Task: estimate the optB88-vdW result for monoclinic As3La6PSe2 in No. 5 (remark: doubtful: it includes the strain energy of another functional's geometry).
Answer: energy of mixing from La3As2Se and La3P2Se in the Immm structure 1.236 meV/atom